At the r²SCAN level, hexagonal Cr4GaC2As in P-6m2, hexagonal shows a mean interband ε2 from 800 to 2500 nm of 28.
According to r²SCAN, tetragonal Mn2Co2Ir2GaSi in P-4m2, tetragonal has a net magnetic moment of 1.14 μB per atom.
At the r²SCAN level, La11Cu4Al9 in Cmmm shows a volume of 25.4 Å³ per atom.
According to r²SCAN, Ca6AuIn5 in Cmmm has a reflectance (450 nm) of 54 %, a reflectance (550 nm) of 59 %, a reflectance (633 nm) of 63 % and a reflectance (650 nm) of 64 %.